Calculated properties

crystal; space group; system; method; result
delta-AuSn; P63/mmc; -; WC; density of electronic states g(E) within roughly 0.4 eV on either side of the Fermi level 0.344 states/eV per atom
trigonal SnPtSSe3; P3m1; neutral Pt vacancy (VPt), 24-atom host supercell; rev-vdW-DF2; density of electronic states g(E) within roughly 0.4 eV on either side of the Fermi level 0.274 states/eV per atom
monoclinic HfTiV10; C2/m; -; AM05; density of electronic states g(E) within roughly 0.4 eV on either side of the Fermi level 1.606 states/eV per atom
tetragonal SrPdSb; I41md; -; SG4; density of electronic states g(E) within roughly 0.4 eV on either side of the Fermi level 0.453 states/eV per atom
monoclinic Hf4Zr2CN5; C2/m; -; SOGGA; density of electronic states g(E) within roughly 0.4 eV on either side of the Fermi level 0.268 states/eV per atom
trigonal BaMgZn2Ga2; P-3m1; neutral Ga vacancy (VGa), 24-atom host supercell; DFT-r2SCAN; density of electronic states g(E) within roughly 0.4 eV on either side of the Fermi level 0.416 states/eV per atom
Rh4Sn5; Fmmm; -; DFT-HSE06; density of electronic states g(E) within roughly 0.4 eV on either side of the Fermi level 0.286 states/eV per atom
hexagonal niobium diselenide; P63/mmc; -; DFT (LDA); density of electronic states g(E) within roughly 0.4 eV on either side of the Fermi level 0.634 states/eV per atom
tetragonal Ir2ZnAl; P4/mmm; -; DFT (LDA); density of electronic states g(E) within roughly 0.4 eV on either side of the Fermi level 0.339 states/eV per atom
trigonal Zr8Ge2C3N3; P-3m1; neutral Ge vacancy (VGe), 48-atom host supercell; DFT-PBEsol; density of electronic states g(E) within roughly 0.4 eV on either side of the Fermi level 0.322 states/eV per atom
Mo3Ge2Si4; I4/mmm; Bi substituting for Ge, 10% Bi; AM05; density of electronic states g(E) within roughly 0.4 eV on either side of the Fermi level 0.184 states/eV per atom
Hf3Zn3N; Fd-3m; Pb substituting for Hf, 1 in 12; DFT-r2SCAN; density of electronic states g(E) within roughly 0.4 eV on either side of the Fermi level 0.527 states/eV per atom
triclinic Sc6SbAs3S2; P-1; neutral As vacancy (VAs) (site 1 of 2), 36-atom host supercell; DFT-r2SCAN; density of electronic states g(E) within roughly 0.4 eV on either side of the Fermi level 0.383 states/eV per atom
rhombohedral Zr3O; R-3c; -; rev-vdW-DF2; density of electronic states g(E) within roughly 0.4 eV on either side of the Fermi level 0.619 states/eV per atom
Nb3In; Pm-3n; -; DFT (LDA); density of electronic states g(E) within roughly 0.4 eV on either side of the Fermi level 1.348 states/eV per atom
trigonal HfSnS3Te; P3m1; Cl atom occupying a S lattice site (ClS) (site 1 of 3), sublattice concentration 1/12; HSE03; density of electronic states g(E) within roughly 0.4 eV on either side of the Fermi level 0.338 states/eV per atom
FePd4Co3Pt; Cm; -; DFT-r2SCAN; "density of electronic states g(E) within roughly 0.4 eV on either side of the Fermi level 0.696 states/eV per atom; spin polarisation in the vicinity of the Fermi level -65.98 %; largest atomic spin magnetic moment 3.319 Bohr magnetons"
ScZrBi; I4/mmm; neutral Bi vacancy, 30-atom cell; r²SCAN+SOC; density of electronic states g(E) within roughly 0.4 eV on either side of the Fermi level 1.013 states/eV per atom
tetragonal La2Ag3Zn4In; P-4m2; neutral In antisite on the Ag site (InAg) (5-fold site), 30-atom host supercell; DFT-r2SCAN; density of electronic states g(E) within roughly 0.4 eV on either side of the Fermi level 0.623 states/eV per atom
hexagonal FeCo4; P-6m2; -; DFT-r2SCAN; "density of electronic states g(E) within roughly 0.4 eV on either side of the Fermi level 0.900 states/eV per atom; spin polarisation in the vicinity of the Fermi level -72.42 %; largest atomic spin magnetic moment 2.652 Bohr magnetons"
orthorhombic CaAu2; Imma; neutral interstitial Au (Au_i), 24-atom host supercell; DFT-HSE06; density of electronic states g(E) within roughly 0.4 eV on either side of the Fermi level 0.275 states/eV per atom
tetragonal BaSr2InO; P4/mmm; -; DFT-r2SCAN; density of electronic states g(E) within roughly 0.4 eV on either side of the Fermi level 0.645 states/eV per atom
tetragonal RuNiCu4Al6; P4mm; neutral Ru antisite on the Cu site (RuCu) (site 2 of 4), 48-atom host supercell; DFT-r2SCAN; density of electronic states g(E) within roughly 0.4 eV on either side of the Fermi level 0.241 states/eV per atom
MgIrZn2; I4/mmm; Ru substituting for Ir, 1 in 9; DFT-r2SCAN; density of electronic states g(E) within roughly 0.4 eV on either side of the Fermi level 0.348 states/eV per atom